Calculated properties

Calculations on La₂ScLuO₆ in Pm with GGA-PBEsol yield a volume of 16.0 Å³/atom.